DFT results

Calculations on SnTe in Pnma (-1% biaxial strain in the (100) plane) with r2SCAN+rVV10 yield an energy relative to the unstrained structure of 1.593 meV atom⁻¹ and a mean in-plane stress σ$_{∥}$ (positive = tensile) of -0.772 GPa.